Calculated properties

r2SCAN+rVV10 run on amorphous SiBCN with 8 at.% H (Si28B24N54C8H10 model), reaction Si-C + HF → Si-F + H-C of one molecule with one Si-C bond, at one 1.82 Å bond picked for a low transition state, with the attacked Si bonded to 3 N and 1 C, and the leaving C to 1 B and 2 Si at angles of 106° and 133° to the bond, with the molecule beside it, before it reacts (remark: the glass is a bond-switching model; other bonds change too) finished: interatomic distance from the attacked Si center to the leaving-group C = 1.84 Å, Si–F_mol distance at the attacked Si = 3.17 Å, distance between the F of the molecule and the transferred H = 1.00 Å, leaving C–transferred H separation = 1.69 Å
r2SCAN+rVV10 run on 4H-SiC(0001), with one H on each top Si atom, etch step (*C)2SiF2 + HF(g) → (*C)SiF3 + *CH (HF breaking the Si-C back bond; once the site has reacted with 1 HF), 0.98 nm² cell (remark: on the hexagonally stacked one of this polytype's two terraces; other bonds change too) finished: ZPE correction to the reaction energy (separated reactants → product) = 0.15 eV
r2SCAN + Landauer transport run on the Σ81 (778)[1-10] symmetric tilt grain boundary in bcc W (remark: this method missed its lab check; may not be converged) finished: area-normalized resistance = 1.25 fΩ m², R̄ = 51.4 %, Landauer conductance divided by cross-sectional area = 0.4101 ×10¹⁵ S/m²
r2SCAN-D4//ωB97X-D3(BJ) run on gas-phase bond fission of CF3SO3H yielding CF3SO3 + H, parent molecule: trifluoromethanesulfonic acid (remark: not checked against measurements) finished: ΔE_diss(0 K) = 4.26 eV
r2SCAN ΔSCF run on diamond-cubic Ge (space group Fd-3m), F interstitial neighboring Sn on a lattice site (F_i–Sn_Ge), at the measured lattice, charge -1, atom: Sn with 1 F at 2.33 Å and 4 Ge at 2.58 to 2.62 Å, part of the defect (remark: such values missed their lab check, which had only other elements; one k-point can split like atoms by about 0.3 eV) finished: Sn 3d core-level shift with respect to Sn_Ge in the 0 charge state = -0.33 eV, Sn 3d initial-state CLS vs. Sn_Ge (q = 0) = -0.39 eV, Sn 3d XPS shift due to final-state effects (referenced to tin substituting for germanium in the 0 charge state) = 0.06 eV
RPBE//r2SCAN+rVV10 run on H-covered AlN(0001) surface, reaction Mg(C5H5)2(g) + H* → MgC5H5* + C5H6(g) (exchange with a surface group; the molecule's C atom bonds to the surface group's H atom, and the rest of the molecule stays on the surface) at a surface Al atom, θ_H = 0.75 ML, cell area 1.00 nm² (remark: not checked against measurements; other bonds change too) finished: overall energy barrier including desorption (largest rise from any state to a later one) = 2.00 eV
optB88-vdW//rev-vdW-DF2 run on reaction Rh(acac)(CO)2* + H* → Rh(CO)2* + Hacac* on Rh(111), Hacac: acetylacetone (enol), acac: acetylacetonate (remark: the same calculation in rev-vdW-DF2 missed its lab check; the saddle is only one stage's, and another may be higher; DFT didn't follow the whole path) finished: activation energy relative to the separately adsorbed reactants = 1.30 eV
r2SCAN+rVV10 on rescaled rev-vdW-DF2 geometries run on In in place of one Al atom 4.2 Å below the Al/Ni-terminated NiAl(110) surface (remark: the same calculation in rev-vdW-DF2 missed its lab check on pure metals) finished: energy change on replacing one aluminum atom with indium drawn from gaseous InH3 less 3/2 H2, the removed atom going to solid aluminum = -0.48 eV
r2SCAN+rVV10 run on wurtzite ZnO with Mg on 66.7% of the cation sites, (0001) film at +1% biaxial strain, one quasi-random Mg32Zn16O48 cell finished: effective coordination number of magnesium = 4.0, average bond length lav of Mg = 1.972 Å, effective coordination number of zinc = 4.0, average bond length lav of Zn = 1.982 Å, effective coordination number of oxygen = 4.0, average bond length lav of O = 1.975 Å
PBE0-D3(BJ)//ωB97X-D3(BJ) run on gas-phase dissociative ionization e⁻ + TaCl4(dmae) → TaCl3(dmae) + Cl⁺ + 2 e⁻, dmae: 2-dimethylaminoethoxo (remark: not checked against measurements) finished: thermodynamic threshold energy at 0 K = 16.89 eV
HSE run on Si2N2O (space group Cmc21), vacancy of O next to a vacancy of Si, charge -3, spin 1/2, about C1 symmetry, nucleus: N with 3 Si at 1.72 to 1.76 Å, 1.76 Å from the atom with the most spin finished: p-orbital spin population in the atom's PAW sphere = 0.055 electrons
r2SCAN+rVV10 run on rutile TiO2 supercell (16 formula units) containing 1 oxygen vacancy and 2 Al substituting for Ti, lowest arrangement found, (100) film at 0% biaxial strain, space group Fmm2 (remark: not checked against measurements; functionals give different space groups) finished: Ti effective coordination number = 5.6, maximum deviation of titanium from its ideal crystallographic position = 0.39 Å, maximum deviation of oxygen from its ideal crystallographic position = 0.18 Å